DFT results

Within PBEsol, FeAlSn (I4mm) is found to have a formation energy of 0.0 eV per atom. Cd2SnHg3Te6 (Cm, No. 8) (pressurized to 6 GPa) was studied in SG4, where its density of electronic states g(E) within roughly 0.4 eV on either side of the Fermi level equals 0.338 states/eV per atom.